DFT results

[r2SCAN+SOC] Nb2 Sb2 Ti1 Zr3 [I4mm]: computed band gap = 0.00 eV